Task: estimate the r²SCAN+rVV10 result for B2H6 adsorbed on the clean Cu(111) surface (coverage 1.14 × 10¹⁴ cm⁻², molecular state).
Answer: shortest H-Cu bond length between adsorbate and surface 1.87 Å and largest adsorption-induced change in B-H bond length 0.033 Å